Relaxed structures from a DFT study of the reaction Si3H8* → SiH3SiH2SiH2* + H* on Ru/Si-terminated CsCl-type RuSi(110) precovered with 7.2 Cl per nm²

They can include metastable forms and reference structures, such as a clean host or a free molecule. Learned potentials proposed many of the starting structures, and made any amorphous part.

A slab (Cl7Ru32Si32), relaxed in rev-vdW-DF2 with the first 32 atoms held:
71
Lattice="10.1525 0 0 -3.3842 9.5719 0 0 0 25" pbc="T T F"
Ru 0.846 1.196 6
Si 3.384 1.196 6
Ru 5.922 1.196 6
Si 8.46 1.196 6
Si 0 3.59 6
Ru 2.538 3.59 6
Si 5.076 3.59 6
Ru 7.614 3.59 6
Ru -0.846 5.982 6
Si 1.692 5.982 6
Ru 4.23 5.982 6
Si 6.768 5.982 6
Si -1.692 8.375 6
Ru 0.846 8.375 6
Si 3.384 8.375 6
Ru 5.922 8.375 6
Si 0 0 8.072
Ru 2.538 0 8.072
Si 5.076 0 8.072
Ru 7.614 0 8.072
Ru -0.846 2.393 8.072
Si 1.692 2.393 8.072
Ru 4.23 2.393 8.072
Si 6.768 2.393 8.072
Si -1.692 4.786 8.072
Ru 0.846 4.786 8.072
Si 3.384 4.786 8.072
Ru 5.922 4.786 8.072
Ru -2.538 7.179 8.072
Si 0 7.179 8.072
Ru 2.538 7.179 8.072
Si 5.076 7.179 8.072
Ru 5.921 1.205 10.015
Ru 0.83 8.323 10.047
Ru 5.911 8.374 10.046
Ru 0.894 1.198 10.073
Ru 2.534 3.607 10.094
Si 5.075 3.586 10.143
Ru 7.644 3.55 10.092
Ru -0.882 5.964 10.129
Ru 4.233 5.987 10.062
Si 3.433 1.156 10.2
Si 8.492 1.173 10.192
Si -0.018 3.587 10.236
Si 1.704 5.988 10.184
Si 6.765 6.01 10.196
Si -1.719 8.377 10.208
Si 3.362 8.4 10.2
Ru 7.492 0.111 12.119
Si 1.688 2.378 12.113
Ru 4.226 2.409 12.102
Ru 0.824 4.843 12.15
Ru 5.876 4.785 12.084
Ru 2.573 7.22 12.149
Ru -0.8 2.265 12.194
Si 6.732 2.426 12.211
Si 0.073 7.21 12.174
Ru 7.51 7.267 12.176
Ru -0.719 9.501 12.168
Si 3.363 4.792 12.252
Si -1.656 4.881 12.418
Si 5.104 7.285 12.386
Si 0.21 0.041 12.757
Si 5.101 0.016 12.851
Cl 5.998 3.364 14.239
Cl 8.72 0.816 14.307
Cl 2.139 4.421 14.284
Cl -2.015 6.125 14.371
Cl 4.069 7.12 14.364
Cl 1.741 0.206 14.483
Cl 5.116 0.095 14.957
